Simulation summary

According to rev-vdW-DF2 with spin-orbit coupling, an antiparallel bilayer of ZrSe2 in AbC AcB stacking (under a vertical pressure of 8 GPa, sites lettered from the bottom, anions in capitals) (remark: not checked against measurements) has a computed band-gap energy of 0.2 eV.

According to r²SCAN, ZrO2:Te (Pca2₁, Te on 3.12% of cation sites) (zero stress, one Zr31TeO64 special quasirandom structure (SQS)) (remark: not checked against measurements) has a computed band-gap energy (counting any defect levels) of 3.6 eV.

According to GGA-PBEsol, ZnO, layered hexagonal, buckling suppressed by constraint, cation-site dopants Li (4.17%) and In (4.17%) (zero stress, one Zn44Li2In2O48 special quasirandom structure (SQS)) (remark: the same calculation in HSE06 missed its lab check) has a computed band-gap energy (counting any defect levels) of 0.8 eV.

According to LDA, monoclinic (P21/c) Hf0.5Zr0.5O2 with Y on 3.12% of the cation sites, Ga on 3.12% of the cation sites and compensating vacancies on 1.56% of the O sites (stress-free, one quasi-random Hf15Zr15YGaO63 cell) (remark: not checked against measurements) has a computed band-gap energy (counting any defect levels) of 3.7 eV.

At the r²SCAN+rVV10 level, layered h-AlN (constrained flat) with 25% Sc on the cation sublattice and the dopants restricted to every other c-plane (Al36Sc12N48 cell at its equilibrium lattice parameters) (remark: the same calculation in HSE06 missed its lab check) shows a computed band-gap energy (counting any defect levels) of 2.6 eV.

According to HSE, wurtzite Zn0.67Mg0.33O with Ce on 4.17% of the cation sites and compensating vacancies on 4.17% of the cation sites (stress-free, one quasi-random Zn28Mg16Ce2O48 cell) (remark: this method missed its lab check) has a computed band-gap energy (counting any defect levels) of 3.3 eV.

At the r²SCAN+rVV10 level, wurtzite AlN containing 16.7 at.% ytterbium relative to total cations (zero stress, one Al40Yb8N48 special quasirandom structure (SQS)) (remark: the same calculation in HSE06 missed its lab check; 4f levels left out) shows a computed band-gap energy (counting any defect levels) of 4.1 eV.

At the HSE06 on r²SCAN+rVV10 geometries level, a 180° ferroelectric domain wall lying in the (21-30) plane of wurtzite GaN (IDB* inversion domain boundary, kinks every 2½ unit cells, wall step by motion of these kinks, biaxial strain of +3% normal to the c axis) (remark: not checked against measurements; small changes of the gap are unreliable) shows a computed band-gap energy (of a single domain, on the supercell's k-mesh) of 2.8 eV, a computed band-gap energy (with the walls, on the supercell's k-mesh) of 2.8 eV, a VBM shift relative to a single domain of 0.03 eV and a CBM relative to the single-domain CBM of 0.01 eV.

According to rev-vdW-DF2 with spin-orbit coupling, few-layer MoSe2 (N = 4) with AbA BaB AbA BaB stacking order (stacking listed bottom to top, anions in uppercase) (remark: not checked against measurements) has a computed band-gap energy of 0.9 eV.

According to HSE06 on r²SCAN+rVV10 geometries, Hf0.5Zr0.5O2 in the polar orthorhombic phase (space group Pca2_1, No. 29) with uncompensated V_O on 3.12% of O sites (σ = 0, Hf16Zr16O62 SQS (one configuration), homogeneous P reversal through P4_2/nmc) has a computed band-gap energy (at the transition state) of 2.0 eV.

According to optB88-vdW//rev-vdW-DF2, MoCl3 (space group C2/c) (remark: open d shells are described poorly without a U; on a k-mesh that can miss the band edges) has a computed band-gap energy of 1.1 eV.

According to GGA-PBEsol, wurtzite Al0.75Sc0.25N with Ca on 8.33% of the cation sites and Zr on 8.33% of the cation sites (stress-free, one quasi-random Al28Sc12Zr4Ca4N48 cell) (remark: the same calculation in HSE06 missed its lab check) has a computed band-gap energy (counting any defect levels) of 2.0 eV.

According to LDA, antipolar o-ZrO2 (Pbca) with 12.5% Sc cation substitution compensated by 3.12% vacancies on the O sublattice (zero stress, one Zr28Sc4O62 special quasirandom structure (SQS)) (remark: not checked against measurements) has a computed band-gap energy (counting any defect levels) of 3.6 eV.

According to DD-PBE0 on r²SCAN+rVV10 geometries, a rutile cell of 8 TiO2 formula units with substitution of 1 Al for Ti and 1 F for O ((110) film, biaxial strain ε = +2%, minimum-energy configuration among those sampled, P1) (remark: not checked against measurements) has a computed band-gap energy of 3.5 eV.

According to HSE06 on r²SCAN+rVV10 geometries, P42/nmc tetragonal Hf0.5Zr0.5O2, Mg on 3.12% of cation sites, compensating O vacancies on 1.56% of O sites (lattice-matched to the polar phase's (001) plane under 0% biaxial strain, own minimum-energy orientation, cation disorder from a single Zr16Hf15MgO63 SQS) (remark: not checked against measurements) has a computed band-gap energy (counting any defect levels) of 5.7 eV.

At the HSE06 on r²SCAN+rVV10 geometries level, an (010)-oriented 180° domain boundary in polar orthorhombic HfO2, space group Pca2_1 (tetragonal pattern kept, polar layers shifted by half a cell, -3% biaxial strain perpendicular to the polar axis) (remark: not checked against measurements) shows a computed band-gap energy (of a single domain, on the supercell's k-mesh) of 6.0 eV, a computed band-gap energy (with the walls, on the supercell's k-mesh) of 6.0 eV, a VBM shift relative to a single domain of 0.09 eV and a CBM relative to the single-domain CBM of 0.01 eV.